Calculated properties

## HfO2 on Si(001), added P atom (bonded to 1 O at 1.66 Å and 2 Si at 2.32 to 2.33 Å; 0.4 Å into the Si from the interface) at a Si dangling bond (backed by two Si and one O) with P in place of the Si (charge 0; 0.4 Å into the Si from the interface) in a stack
HSE06 ΔSCF results
remark: atoms' shifts narrowly missed their lab check; one small model of the interface
Si-VBM-referenced P 2p3/2 binding energy E_b with single-line calibration to experiment: 129.76 eV

## bare (0001)-oriented ruthenium surface, P atom (bonded to 3 Cl, and to Ru of the surface) of intact adsorbed PCl3, θ = 0.99 nm⁻²
r2SCAN ΔSCF on r2SCAN+rVV10 geometries results
remark: its lab check passed, but had no case like this; at best metastable, as a reacted form is lower
E_B(P 2p3/2) (E_F = 0, calibrated to one experimental line): 131.34 eV

## silanol-terminated SiO2 (α-cristobalite, (101) face) with 4.9 single ≡Si–OH sites per nm², P atom (in C4H12N2P; bonded to 2 N, and to O of the surface) of the adsorbed product of the step O-H* + P(NMe2)3 → O-P(NMe2)2* + HNMe2, θ = 0.61 nm⁻²
HSE06 ΔSCF on r2SCAN+rVV10 geometries results
remark: its lab check passed, but had no case like this; the product may have lower forms
P 2p3/2 binding energy (referenced to the vacuum level of the adsorbate-free surface, calibrated to one measured line): 137.92 eV

## InP(110) (clean surface), surface P atom (bonded to H and 3 In; 0.4 Å below the adsorbate-free surface's top heavy atom) beside the adsorbed product of the step H2O → OH* + H* (H2O dissociates at a bond to H), θ = 0.68 nm⁻²
PBEsol ΔSCF on r2SCAN+rVV10 geometries results
remark: its lab check passed, but had no case like this; the product may have lower forms
P 2p3/2 binding energy (referenced to the vacuum level of the adsorbate-free surface, calibrated to one measured line): 134.12 eV
ΔBE(P 2p3/2) vs. the substrate peak: 0.61 eV

## bare CoSi2(111), ending in a Si-Co-Si trilayer, P atom (bonded to 3 Cl, and to Co of the surface) of intact adsorbed PCl3, coverage 0.91 per nm²
RPBE ΔSCF on r2SCAN+rVV10 geometries results
remark: its lab check passed, but had no case like this; at best metastable, as a reacted form is lower
E_B(P 2p3/2) (E_F = 0, calibrated to one experimental line): 132.14 eV